AgHBrI [Pm] was studied in r2SCAN, where its mean distance from the Ag site to its 10 nearest neighbours equals 3.464 Å.